Calculated properties

| Compound | Space group | System | Functional | Remark | Result |
|---|---|---|---|---|---|
| YInN₂ | P4/mmm | - | LDA (VWN) | doubtful | electronic density of states near the Fermi level (within about 0.2 eV) 0.048 states/eV per atom |
| Ge5SiN8 | I-4 | - | DFT (PBE) | - | static dielectric constant κ 12 |
| InAlSb₂ | P3m1 | biaxial ε∥ = -1.5%, (0001) plane | DFT (r2SCAN) | doubtful | electron band mass 0.17 m0 |
| SrSc₂SnO₆ | R32 | - | MACE-MPA-0 (machine-learned potential) | - | formation energy -2.8 eV/atom |